Computed values

| crystal | space group | functional | mean imaginary dielectric constant ε₂ due to interband transitions at wavelengths of 800 to 2500 nm |
|---|---|---|---|
| Au4AgCa5 | P4/mmm | r²SCAN | 2.9 |
| Ca3Ga4Si2 | C2/m | r²SCAN | 30 |
| In4Cu3Ba8N5 | Immm | r2SCAN+rVV10 | 7.6 |
| CuNi3La2Ge4 | P-4m2 | r²SCAN | 28 |
| AlFe6Hf5 | Immm | r²SCAN | 17 |
| Al2AgZr2 | P4/mbm | r²SCAN | 30 |
| IrSc2Ge2 | P4/mbm | r²SCAN | 18 |
| Zn5Rh6B | Immm | r²SCAN | 26 |
| Cu2PtPd | P4/mmm | r²SCAN | 27 |
| NiHf2GeSi | C2/m | r²SCAN | 27 |
| PtSi | Cmcm | r²SCAN | 21 |
| Pt9In2Al | P4/mmm | r²SCAN | 26 |
| La3BaSe4 | Cmmm | r2SCAN+rVV10 | 2.7 |
| Rh4TiLa2Si3 | P-4m2 | r²SCAN | 34 |
| Cu2Ag7 | I4/mmm | r²SCAN | 3.3 |
| Al3PtSr2 | P6_3/mmc | r²SCAN | 27 |
| CoReB | Pnma | r²SCAN | 50 |
| ZrPt5P | P4/mmm | r²SCAN | 27 |
| Sn2Hf6As | P-62m | r²SCAN | 34 |
| Pd4Se | Fdd2 | r²SCAN | 51 |
| MgIr2Si2 | I4/mmm | r²SCAN | 18 |
| Zn2NiTi3 | P4/mmm | r²SCAN | 33 |
| GaPtCa2O6 | P2_1/c | r²SCAN | 1.4 |
| Ir6Ru2Ni | C2/m | r²SCAN | 124 |